Formula & System & Functional & Remark & Result \\
\hline
dissociation of adsorbed Si3H8 into adsorbed SiH3SiHSiH3 and H on the F-covered, Si-terminated Mo3Si(110) surface (14.8 F nm⁻²) & surface cell area 1.35 nm² & optB88-vdW//rev-vdW-DF2 & the same calculation in rev-vdW-DF2 missed its lab check on clean surfaces' barriers; the surface itself rearranges; the layer rearranges into a lower form than its reference; it may split as it lands; counts from the reactant's rearranged layer; may include a further rebuilding of the surface & forward activation barrier from the adsorbed reactant 1.32 eV \\
the reaction SiH4* → SiH3* + H* on Si-terminated C54-TiSi2(111) precovered with 3.9 (Cp) per nm² & 1.82 nm² cell & rev-vdW-DF2 & this method missed its lab check on clean surfaces' barriers; the layer has a lower arrangement that the search missed; the saddle has no imaginary mode on a rigid slab; the barrier may be too low, as DFT didn't follow the whole path & forward activation barrier from the adsorbed reactant 0.73 eV; ETS − E(gas-phase reactant) 0.46 eV \\
splitting of CHNH2* into NH2* + CH* on the mixed silicon/titanium-terminated Ti5Si3(0001) surface & - & r2SCAN+rVV10//rev-vdW-DF2 & the same calculation in rev-vdW-DF2 missed its lab check; run without spin, with rev-vdW-DF2's change with spin added; the program warned about an electronic state & forward activation barrier from the adsorbed reactant 0.74 eV \\
the reaction Si2H6* → SiH3SiH2* + H* on Mo(321) precovered with 5.4 Si per nm² & 1.11 nm² cell & optB88-vdW//rev-vdW-DF2 & the same calculation in rev-vdW-DF2 missed its lab check on clean surfaces' barriers; an adsorbate has partly split; it may split as it lands & forward activation barrier from the adsorbed reactant 0.18 eV \\
CH3NH2(a) → CH2NH2(a) + H(a) on the Al-terminated (10-11) face of Ni2Al3 & - & optB88-vdW//rev-vdW-DF2 & the same calculation in rev-vdW-DF2 missed its lab check & forward activation barrier from the adsorbed reactant 1.42 eV; ETS − E(gas-phase reactant) 0.09 eV \\
N abstraction from N2O* forming NO* and N* on Rh(111) functionalized with 1.9 acac per nm² & 1.57 nm² cell, acac: acetylacetonate & RPBE//rev-vdW-DF2 & the reactant is unbound in this method, so this means little & forward activation barrier from the adsorbed reactant 0.33 eV \\
the reaction HfCpNCl2* → HfCpCl2* + N* on Hf/N-terminated HfN(100) & - & optB88-vdW//rev-vdW-DF2 & the same calculation in rev-vdW-DF2 missed its lab check; the saddle has no imaginary mode on a rigid slab & forward activation barrier from the adsorbed reactant 1.96 eV \\
dissociation of adsorbed Ta(CH3)3Cl2 into adsorbed Ta(CH2)(CH3)2Cl2 and H on the Ta-covered, Al-terminated Al3Ta(110) surface (17.9 Ta nm⁻²) & surface cell area 1.4 nm² & optB88-vdW//rev-vdW-DF2 & the same calculation in rev-vdW-DF2 missed its lab check on clean surfaces' barriers; it may split as it lands & forward activation barrier from the adsorbed reactant 0.28 eV \\
NiI2(a) → NiI(a) + I(a) on the Al-terminated (100) face of NiAl & - & optB88-vdW//rev-vdW-DF2 & the same calculation in rev-vdW-DF2 missed its lab check & forward activation barrier from the adsorbed reactant 0.01 eV \\
reaction Ir(CH2CHCHCH2)(Cp)* → Ir(cyclo[CCHCHCHCH])(CH2CHCHCH2)* + H* on Ir(111) precovered with 5.6 CO per nm² & surface cell area 1.61 nm² & rev-vdW-DF2 & this method missed its lab check on clean surfaces' barriers; the barrier may be too low, as DFT didn't follow the whole path & forward activation barrier from the adsorbed reactant 0.29 eV; TS energy shift, covered minus clean surface, gas-referenced -0.13 eV \\
SiH3Cl(ads) → SiH2Cl(ads) + H(ads) on Si-terminated CoSi2(111), CO-precovered at 3.6 nm⁻² & surface cell area 1.12 nm² & RPBE//rev-vdW-DF2 & DFT didn't follow the whole path; the reactant is unbound in this method, so this means little & forward activation barrier from the adsorbed reactant 0.86 eV \\
dissociation of SiH3N(CH3)2* into N(CH3)2* and SiH3* on the Si-terminated TaSi2(10-12) slab precovered by CH3 at 7.9 per nm² & surface cell area 1.53 nm² & r2SCAN+rVV10//rev-vdW-DF2 & the same calculation in rev-vdW-DF2 missed its lab check on clean surfaces' barriers; the surface itself rearranges; an adsorbed state may be short-lived; it may split as it lands; the layer has a lower arrangement that the search missed; the saddle has no imaginary mode on a rigid slab; the layer rearranges into a higher form than its reference, and a lower one may exist & forward activation barrier from the adsorbed reactant 1.48 eV \\
reaction Al(Me-amd)I* → Al(Me-amd)* + I* on Al/Cu-terminated θ-CuAl2(101) & Me-amd: N,N'-dimethylacetamidinate & rev-vdW-DF2 & this method missed its lab check & forward activation barrier from the adsorbed reactant 0.22 eV \\
the reaction SiIOH* → OH* + SiI* on Si-terminated tetragonal MoSi2(112) & - & RPBE//rev-vdW-DF2 & - & forward activation barrier from the adsorbed reactant 0.40 eV \\
O-transfer step from adsorbed CCHCHO to the Pt(111) surface, CCHCHO* → CHCHC* + O* & - & r2SCAN+rVV10//rev-vdW-DF2 & the same calculation in rev-vdW-DF2 missed its lab check & forward activation barrier from the adsorbed reactant 2.01 eV \\
dissociation of adsorbed SiH3CH3 into SiH2CH3* and H* on the Co/Si-terminated (100) surface of CoSi at a Cp precoverage of 1.9 nm⁻² & surface cell area 1.56 nm² & r2SCAN+rVV10//rev-vdW-DF2 & the same calculation in rev-vdW-DF2 missed its lab check on clean surfaces' barriers; it may split as it lands; the slab's lower magnetic state isn't used & forward activation barrier from the adsorbed reactant 0.15 eV \\
reaction Ru(PhEt)(chd)* → Ru(cyclo[C(CH2CH2)CHCHCHCHCH])(chd)* + H* on Ru(10-15) precovered with 5.9 NH per nm² & 1.69 nm² cell, PhEt: ethylbenzene, chd: 1,3-cyclohexadiene & RPBE//rev-vdW-DF2 & a bond is so stretched that an adsorbate may be little more than its pieces; the layer rearranges into a higher form than its reference, and a lower one may exist; an adsorbate's ring lies on the surface, and has nearly left its metal; it may split as it lands; the search may have missed a lower arrangement of the layer; the reactant is unbound in this method, so this means little & forward activation barrier from the adsorbed reactant 1.17 eV \\
SiF3N(CH3)2* → SiF2N(CH3)2* + F* on the Ni/Si-terminated NiSi(010) surface (lattice parameters b < a < c) & - & optB88-vdW//rev-vdW-DF2 & the same calculation in rev-vdW-DF2 missed its lab check & forward activation barrier from the adsorbed reactant 0.38 eV; ETS − E(gas-phase reactant) -0.24 eV \\
CH3C* → CH2C* + H* step on Al-terminated D0₂₃-ZrAl3(110) & - & rev-vdW-DF2 & this method missed its lab check & forward activation barrier from the adsorbed reactant 0.58 eV \\
reaction Pt(CH3)2(CO)2* → Pt(CH2)(CH3)(CO)2* + H* on Si-terminated PtSi(011) (axes b < a < c) precovered with 3.8 CH3 per nm² & surface cell area 1.58 nm² & RPBE//rev-vdW-DF2 & the reactant is unbound in this method, so this means little & forward activation barrier from the adsorbed reactant 1.46 eV \\
reaction Al(C2H5)3* → Al(C2H5)2* + C2H5* on Al/Sc-terminated Al3Sc(111) precovered with 6.9 Cl per nm² & surface cell area 1.16 nm² & optB88-vdW//rev-vdW-DF2 & the same calculation in rev-vdW-DF2 missed its lab check on clean surfaces' barriers; the layer rearranges into a higher form than its reference, and a lower one may exist & forward activation barrier from the adsorbed reactant 0.46 eV \\
dissociation of adsorbed SiH2Cl2 into adsorbed SiH2Cl and Cl on the Nb-covered, Si-terminated NbSi2(10-12) surface (16.9 Nb nm⁻²) & surface cell area 1.53 nm² & RPBE//rev-vdW-DF2 & the surface itself rearranges; an adsorbed state may be short-lived; it may split as it lands; the layer has a lower arrangement that the search missed; the layer is metastable; further bonds break past the saddle & forward activation barrier from the adsorbed reactant 0.01 eV \\
reaction (Cp)* → CHCHCHCHCH* on Al/Ru-terminated RuAl(110) & - & optB88-vdW//rev-vdW-DF2 & the same calculation in rev-vdW-DF2 missed its lab check & forward activation barrier from the adsorbed reactant 0.93 eV \\
reaction Ni(CH2CHCH2)(Cp)* → Ni(CH2CHCH2)* + (Cp)* on Si-terminated NiSi2(111) precovered with 5.2 CH3 per nm² & surface cell area 1.15 nm² & rev-vdW-DF2 & this method missed its lab check on clean surfaces' barriers; DFT didn't follow the whole path & forward activation barrier from the adsorbed reactant 0.73 eV; ETS − E(gas-phase reactant) 0.01 eV \\
TiI4(ads) → TiI3(ads) + I(ads) on Al-terminated Al3Ti(110), C2H5-precovered at 5.7 nm⁻² & surface cell area 1.4 nm² & rev-vdW-DF2 & this method missed its lab check on clean surfaces' barriers; the saddle has no imaginary mode on a rigid slab; the program warned about an electronic state; the layer rearranges into a higher form than its reference, and a lower one may exist & forward activation barrier from the adsorbed reactant 1.03 eV; ETS − E(gas-phase reactant) 0.55 eV \\
SiBr2I2(a) → SiBrI2(a) + Br(a) on the Si-terminated (110) face of Mo5Si3 & - & optB88-vdW//rev-vdW-DF2 & the same calculation in rev-vdW-DF2 missed its lab check; a much lower path may exist; DFT didn't follow the whole path & forward activation barrier from the adsorbed reactant 1.57 eV; ETS − E(gas-phase reactant) -0.87 eV \\
surface reaction Al(CH3)3Cl_ads → Al(CH3)2Cl_ads + CH3_ads over W(110) & - & rev-vdW-DF2 & this method missed its lab check; a bond is so stretched that an adsorbate may be little more than its pieces & forward activation barrier from the adsorbed reactant 0.03 eV \\
reaction Al(CH3CH(CH2)CH3)2(dmap)* → Al(CH3CH(CH2)CH3)(dmap)* + CH3CH(CH2)CH3* on Al/Cu-terminated η2-CuAl(001) (axes b < c < a) & dmap: 1-dimethylamino-2-propoxide & RPBE//rev-vdW-DF2 & - & forward activation barrier from the adsorbed reactant 0.20 eV; ETS − E(gas-phase reactant) 0.09 eV \\
reaction Si3H8* → SiH3SiH2SiH2* + H* on Si-terminated MnP-type RhSi(011) (axes b < a < c) precovered with 4.4 CH2CHCH2 per nm² & surface cell area 1.58 nm² & rev-vdW-DF2 & this method missed its lab check on clean surfaces' barriers; the layer rearranges into a higher form than its reference, and a lower one may exist & forward activation barrier from the adsorbed reactant 1.54 eV; ETS − E(gas-phase reactant) 1.09 eV \\
reaction CN* → C* + N* on Si-terminated HfSi(210) (axes b < c < a) & - & optB88-vdW//rev-vdW-DF2 & the same calculation in rev-vdW-DF2 missed its lab check; the surface itself rearranges & forward activation barrier from the adsorbed reactant 0.69 eV \\